Computed values

When orthorhombic BaSrMgS3 (Pnma) is calculated with r²SCAN+rVV10, the minimum Mg–S interatomic distance is 2.42 Å, the minimum Sr–S interatomic distance is 2.94 Å and the minimum Ba–S interatomic distance is 3.15 Å.